{"formula": "Cs1 Sn1 Te2", "sg": "I4/mcm", "xc": "SevenNet-l3i5 (machine-learned potential)", "remark": "without LO-TO splitting", "highest optical phonon frequency at Γ [cm^-1]": 113}
{"formula": "C9H9ClO3", "sg": "P21", "xc": "rVV10", "remark": "without LO-TO splitting", "highest optical phonon frequency at Γ [cm^-1]": 3138}
{"formula": "Cu1 Ni1 Rh4", "sg": "P3m1", "xc": "PET-OMat-S (machine-learned potential)", "remark": "without LO-TO splitting", "highest optical phonon frequency at Γ [cm^-1]": 254}
{"formula": "C2H4O2SSe", "sg": "Pc", "xc": "rVV10", "remark": "without LO-TO splitting", "highest optical phonon frequency at Γ [cm^-1]": 3108}
{"formula": "Ru1 Si2 Zr6", "sg": "P-62m", "xc": "DFT-PBEsol", "remark": "without LO-TO splitting", "highest optical phonon frequency at Γ [cm^-1]": 313}
{"formula": "Ac1 Cu1 O6 Te1", "sg": "P312", "xc": "SevenNet-l3i5 (machine-learned potential)", "remark": "without LO-TO splitting", "highest optical phonon frequency at Γ [cm^-1]": 646}
{"formula": "Co3 Cu5 Ni1 Pt1", "sg": "P4mm", "xc": "EAM (force field)", "remark": "without LO-TO splitting", "highest optical phonon frequency at Γ [cm^-1]": 296}
{"formula": "CoNi5Si6", "sg": "Pmm2", "xc": "DFT-PBEsol", "remark": "without LO-TO splitting", "highest optical phonon frequency at Γ [cm^-1]": 427}
{"formula": "ScPd6Ge2", "sg": "P-62m", "xc": "PET-MAD-S 1.6 (machine-learned potential)", "remark": "without LO-TO splitting", "highest optical phonon frequency at Γ [cm^-1]": 262}
{"formula": "Co2 Ir1 Zr3", "sg": "P-3m1", "xc": "SevenNet-0 (machine-learned potential)", "remark": "without LO-TO splitting", "highest optical phonon frequency at Γ [cm^-1]": 163}
{"formula": "C20H10I8O4", "sg": "P-1", "xc": "SevenNet-l3i5+D3(BJ) (machine-learned potential)", "remark": "without LO-TO splitting", "highest optical phonon frequency at Γ [cm^-1]": 3180}
{"formula": "Al2 Zr1", "sg": "I41/amd", "xc": "PET-OMat-S (machine-learned potential)", "remark": "without LO-TO splitting", "highest optical phonon frequency at Γ [cm^-1]": 322}
{"formula": "Au2 Cd1 Mn1", "sg": "Fm-3m", "xc": "DFT-PBEsol", "remark": "without LO-TO splitting", "highest optical phonon frequency at Γ [cm^-1]": 156}
{"formula": "Be1 Ca1 H1 N1", "sg": "P3m1", "xc": "DFT-PBEsol", "remark": "without LO-TO splitting", "highest optical phonon frequency at Γ [cm^-1]": 1603}
{"formula": "Br2 Cd1", "case": "2D sheet", "xc": "DFT-r2SCAN", "remark": "without LO-TO splitting", "highest optical phonon frequency at Γ [cm^-1]": 181}
{"formula": "Fe4 Ni3", "sg": "I4/mmm", "xc": "EAM (force field)", "remark": "doubtful: it relaxed to a cell whose proportions differ from the given one's by over 8%; without LO-TO splitting", "highest optical phonon frequency at Γ [cm^-1]": 270}
{"formula": "Nb1 Ru1 Si1", "sg": "P-62m", "xc": "PET-MAD-S 1.6 (machine-learned potential)", "remark": "without LO-TO splitting", "highest optical phonon frequency at Γ [cm^-1]": 427}
{"formula": "Ca1 O3 Zr1", "sg": "I4/mcm", "xc": "rigid-ion Morse (force field)", "remark": "without LO-TO splitting", "highest optical phonon frequency at Γ [cm^-1]": 974}
{"formula": "Al4 Nb1", "sg": "I4/m", "xc": "DFT-PBEsol", "remark": "without LO-TO splitting", "highest optical phonon frequency at Γ [cm^-1]": 328}
{"formula": "Nb3Ru4Al", "sg": "R-3m", "xc": "DFT-r2SCAN", "remark": "without LO-TO splitting", "highest optical phonon frequency at Γ [cm^-1]": 316}
{"formula": "CsClF2", "sg": "R-3m", "xc": "DFT-PBEsol", "remark": "without LO-TO splitting", "highest optical phonon frequency at Γ [cm^-1]": 454}
{"formula": "SnGe4Si", "sg": "P3m1", "xc": "PET-OMAD-S (machine-learned potential)", "remark": "without LO-TO splitting", "highest optical phonon frequency at Γ [cm^-1]": 371}
{"formula": "Ca2 Ni3 P4 Pt1", "sg": "P-4m2", "xc": "PET-OMat-S (machine-learned potential)", "remark": "without LO-TO splitting", "highest optical phonon frequency at Γ [cm^-1]": 358}
{"formula": "H1 La1 Se1", "sg": "P-6m2", "xc": "DFT-PBEsol", "remark": "without LO-TO splitting", "highest optical phonon frequency at Γ [cm^-1]": 1043}